DFT results

| compound | symmetry | system | method | remark | zero-field splitting D (spin-spin part only) [MHz] | size of the zero-field splitting E (spin-spin part only) [MHz] |
|---|---|---|---|---|---|---|
| 4H-SiC | P63mc | C on Si's site next to Mg on Si's site, 4H polytype, charge 0, spin 1, on the hexagonal site of Si and the quasi-cubic site of Si, about C1 symmetry | r²SCAN on HSE06 geometries | such values missed their lab check; the ground state is unsure; not corrected for spin contamination | 1418 | 371 |
| c-boron nitride | - | V<sub>B</sub>-H<sub>i</sub> associate, 0 charge state, spin-1, near-C_3v symmetry | HSE06 | such values missed their lab check; not corrected for spin contamination | 3733 | 0.00 |
| ZrSiO4 | I41/amd | N on O's site, charge +3, spin 1, about C1 symmetry | r²SCAN on HSE06 geometries | such values missed their lab check; this charge is never the stable one; a lower, rearranged state exists; not corrected for spin contamination | 46179 | 312 |
| wurtzite AlN | P63mc | C on N's site next to Mg on Al's site, charge 0, spin 1, about Cs symmetry | PBEsol on HSE06 geometries | such values missed their lab check; the ground state is unsure; not corrected for spin contamination | 12678 | 169 |
| bixbyite diindium trioxide | - | N<sub>O</sub>-Zn<sub>In</sub> associate, Q = +2, S = 1, In site, CN 6, avg. d(In–O) = 2.19 Å, ~C1 | HSE06 | such values missed their lab check; not corrected for spin contamination | 34644 | 367 |